Computed values

When the Zr_Te defect in TeSe3O (P1, no. 1) is calculated with the study of a defect (r2SCAN+rVV10, against HSE06's band edges), the defect's formation energy in mid-gap, under the growth that favours it is 1.97 eV.

When the F_i defect in Al4SnO7 (Pmn2_1, no. 31) is calculated with the study of a defect (r2SCAN, against HSE06's band edges), the defect's formation energy in mid-gap, under the growth that favours it is 1.07 eV and the interstitial's formation energy in mid-gap, from its element is -2.73 eV.

We ran the study of a defect (r2SCAN+rVV10, against HSE06's band edges) on the O_i defect in Ag2In2Te3Se (C2, no. 5) and found that its defect's formation energy in mid-gap, under the growth that favours it is 1.70 eV and its interstitial's formation energy in mid-gap, from its element is -0.70 eV.

We ran the study of a defect (r2SCAN+rVV10, against HSE06's band edges) on the Cl_i defect in AuO (C2/m, no. 12) and found that its defect's formation energy in mid-gap, under the growth that favours it is 2.52 eV and its interstitial's formation energy in mid-gap, from its element is 1.32 eV.

When the As_Te defect in Cd4Te3Se (Pmm2, no. 25) is calculated with the study of a defect (r2SCAN+rVV10, against HSE06's band edges, with one trapped carrier's self-interaction removed), the defect's formation energy in mid-gap, under the growth that favours it is 0.56 eV.

We ran the study of a defect (r2SCAN, against HSE06's band edges, with one trapped carrier's self-interaction removed) on the Ta_In defect in Ca3In2O6 (Pmc2_1, no. 26) and found that its defect's formation energy in mid-gap, under the growth that favours it is -1.00 eV.

We ran the study of a defect (r2SCAN, against HSE06's band edges) on the H_i defect in Cu10Hg3Zn2Sn5S20 (C2, no. 5) and found that its defect's formation energy in mid-gap, under the growth that favours it is 1.25 eV.

We ran the study of a defect (r2SCAN, against HSE06's band edges) on the Ti_Si defect in BeSiAsP (Cc, no. 9) and found that its defect's formation energy in mid-gap, under the growth that favours it is 1.86 eV.